First-principles data

crystal; method; remark; adatom binding energy relative to the free atom (negative = bound) [eV]
single F adatom on unpassivated Ti-terminated TiN(111); rev-vdW-DF2; "not checked against measurements; the program warned about an electronic state"; -6.591
individual molybdenum adatom on a two-monolayer pseudomorphic ruthenium film on Rh(111); GGA-PBEsol; "the same calculation in r2SCAN+rVV10 missed its lab check on metal adatoms; the added element's arrangement is assumed"; -5.899
Co(10-10) with a single Co adatom; RPBE; the same calculation in r2SCAN+rVV10 missed its lab check on metal adatoms; -3.707
a single H adatom on Al(111); RPBE; not checked against measurements; -2.018
isolated Al adatom on one pseudomorphic Al layer grown on Cu(111); r2SCAN+rVV10; "this method missed its lab check on metal adatoms; the adatom is metastable, as it's lower once it enters or rearranges the surface; the adatom is partly embedded, or the surface buckles under it; the added element's arrangement is assumed"; -3.033
a single W adatom on W(110) with Ta in a quarter of its top layer; GGA-PBEsol; "the same calculation in r2SCAN+rVV10 missed its lab check on metal adatoms; the added element's arrangement is assumed"; -7.693
adsorbed Rh monomer on graphene; r2SCAN+rVV10; this method missed its lab check on metal adatoms; -1.402
lone ruthenium adatom on a pseudomorphic Nb monolayer film on Mo(110); GGA-PBEsol; "the same calculation in r2SCAN+rVV10 missed its lab check on metal adatoms; the added element's arrangement is assumed"; -7.101